Computed values

CsNa2Au3Sb2 (R-3m) was studied in r²SCAN+rVV10, where its quadrupole coupling size (Na) equals 1.76 MHz, its highest NQR line (Na) equals 0.881 MHz, its field gradient Vzz (Sb) equals 5.39 ×10²¹ V/m², its field gradient's asymmetry (Sb) equals 0.00, its quadrupole coupling size (Sb) equals 70.8 MHz and its highest NQR line (Sb) equals 21.2 MHz.